Calculated properties

When aluminum at the silicon position in SiS₂ (space group No. 14) (at the chemical potential limit most favorable to the defect) is calculated with r²SCAN+rVV10 with HSE06 band edges (remark: further charges may be stable), the defect formation energy at mid-gap is 0.24 eV.

When Co on Al's site in Al2(CN2)3 (space group R-3c) (in equilibrium with the phases into which the crystal would decompose) is calculated with r²SCAN with HSE06 band edges, the defect formation energy at mid-gap is 0.78 eV.

We ran r²SCAN with HSE06 band edges on a hydrogen interstitial in In₇GeIrO₈ (space group No. 216) (at the chemical potential limit most favorable to the defect) and found that its defect formation energy at mid-gap is -0.07 eV.

We ran r²SCAN with HSE06 band edges on a vacant oxygen site in perovskite BaSnO₃ (at the chemical potential limit most favorable to the defect) (remark: further charges may be stable) and found that its defect formation energy at mid-gap is -1.15 eV.